* Ca incorporated in a 6-nanometer Ga18In18N36 film: VASP (HSE06 on PBE+U geometries) level above the valence edge 0.5262 eV, barrier to electron capture 0.221 eV, log10 of the SRH lifetime -6.94 s, log10 of the internal quantum efficiency at 10 A/cm² 1.71 %
* C incorporated in a 4-nanometer Ga17In19N36 film: VASP (HSE06 on PBE+U geometries) level above the valence edge 0.9073 eV, log10 of the SRH lifetime -8.97 s, internal quantum efficiency at 1000 A/cm² 10.6 %
* Sb in GaN: VASP (PBE+U) level above the valence edge 0.8243 eV, barrier to hole capture 0.306 eV, DLTS peak temperature 472 K
* Ba point defect in the Al12Ga24N36 host: VASP (HSE06 on PBE+U geometries) level above the valence edge 1.453 eV, barrier to hole capture 0.458 eV, DLTS peak temperature 728 K, radiative electron capture coefficient 0.121 10⁻¹³ cm³/s
* Ca in 400 nm of Ga20In16N36, doped to 4e17 cm⁻³: VASP (PBE+U) level above the valence edge 0.4694 eV, log10 of the SRH lifetime -5.68 s, open-circuit voltage 1.45 V, solar efficiency 17.7 %